Within vdW-DF, K$_2$VNbO$_6$ (No. 225) (remark: doubtful) is found to have a m$_e$* of 0.39 m0.

Ta3Nb3CN2 (P3m1) (-1.5% biaxial strain in the (0001) plane) was studied in MACE-MPA-0 (machine-learned potential), where its total energy per atom referenced to zero strain equals 8.284 meV/atom and its average of the two in-plane principal stresses (tension taken as positive) equals -6.663 GPa.

WMo3SeTe7 (Pm) was studied in optB88-vdW, where its atomic volume equals 27 Å³ per atom.

Within DFT-PBEsol, Nb is found to have a near-Fermi-level density of states (DOS, window half-width ≈ 0.2 eV) of 1.479 states/eV per atom and a mean carrier speed at the Fermi energy of 5.731 10⁵ m/s.

Within DFT-PBE, TaTiO$_4$ (No. 65) (+1.5% biaxial strain in the (100) plane, other dimensions held) is found to have an average nearest-neighbor distance of 2.028 Å, a shortest bond length from Ta to its first coordination sphere of 2.018 Å and a longest Ta–X distance (X = first-shell neighbor) of 2.044 Å.

Within DFT-PBEsol, W$_2$NiCuAl$_4$ (No. 123) (+1.6% biaxial strain in the (001) plane, other dimensions held) is found to have a near-Fermi-level density of states (DOS, window half-width ≈ 0.2 eV) of 0.796 states/eV per atom, a total energy per atom referenced to zero strain of 7.999 meV/atom and an average of the two in-plane principal stresses (tension taken as positive) of 5.740 GPa.

Within rev-vdW-DF2, Zn$_2$Si$_2$S$_3$Te$_3$ (No. 12) is found to have an atomic volume of 22 Å³ per atom.

NbMoCN (No. 156) (+1% uniaxial strain along [1-100]) was studied in DFT-PBEsol, where its unit cell dimension a equals 2.924 Å, its cell length c equals 5.738 Å, its mass density equals 8.456 g/cm^3, its average nearest-neighbor distance equals 2.191 Å, its shortest bond length from Nb to its first coordination sphere equals 2.216 Å and its longest Nb–X distance (X = first-shell neighbor) equals 2.249 Å.

Within DFT-PBE, Pt$_3$Cd$_3$Zn$_2$ (No. 25) (remark: doubtful: it includes the strain energy of another functional's geometry) is found to have a formation energy of -0.2 eV/atom.

Within MACE-MPA-0+D3(BJ) (machine-learned potential), Ba$_3$ZrHf$_2$O$_9$ (No. 65) is found to have an atomic volume of 15 Å³ per atom.

WS$_3$ (No. 191) (at 3 GPa) was studied in DFT-PBEsol, where its ΔV/V$_0$ equals -3.617 %.

orthorhombic BeSiN2 (Pna21) was studied in HSE03, where its calculated minimum direct band gap equals 6.392 eV.

delafossite ScCuO2 (R-3m) (+2.25% shear strain between [11-20] and [1-100]) was studied in PBE+U, where its total energy per atom referenced to zero strain equals 1.444 meV/atom and its tangential stress equals 1.575 GPa.

Within DFT-r2SCAN, Au3In (Fm-3m) is found to have a lowest q = 0 optical phonon frequency ν$_{opt}$ (minus sign if imaginary) of 75.73 1/cm.

PtNi$_3$Ge$_4$ (No. 11) was studied in MACE-MPA-0 (machine-learned potential) (remark: without LO-TO splitting), where its highest phonon wavenumber at q = 0 (without LO–TO splitting) equals 263 1/cm.

BaZnVO4 (No. 107) was studied in DFT (LDA), where its atomic volume equals 13 Å³ per atom.

WGePbO6 (P2) (on the lattice of ZrGePbO6) was studied in DFT-PBEsol (remark: doubtful), where its m$_e$* equals 1.70 m0.

WC-type NbN was studied in AM05 (remark: without LO-TO splitting), where its highest phonon wavenumber at q = 0 (without LO–TO splitting) equals 544 1/cm.

Within DFT-PBEsol, ZrTi3O8 (C222) (+2.4% biaxial strain in the (100) plane, other dimensions held) is found to have a calculated bandgap energy of 2.2 eV.

Within PBE+U, NaNiTaO$_4$ (No. 95) is found to have a calculated band gap on the k-point mesh, which may exceed the true gap (0 if below 0.1 eV) of 4.07 eV.

Mo3ReS8 (P-6m2) was studied in PBEsol+D3(BJ)-ATM, where its formation energy equals -0.9 eV/atom.

Sr$_2$HfZrS$_2$O$_4$ (No. 87) was studied in AM05, where its atomic volume equals 17 Å³ per atom.

Within GFN1-xTB (tight binding), Ga$_3$Al$_3$NP$_5$ (No. 8) (+3% uniaxial strain along [010]) is found to have a total energy per atom referenced to zero strain of 5.500 meV/atom and a stress along the uniaxial loading direction (positive for tension) of 2.840 GPa.

AuLaH$_4$ (No. 65) (at 4.5 GPa) was studied in DFT (LDA), where its near-Fermi-level density of states (DOS, window half-width ≈ 0.2 eV) equals 0.105 states/eV per atom.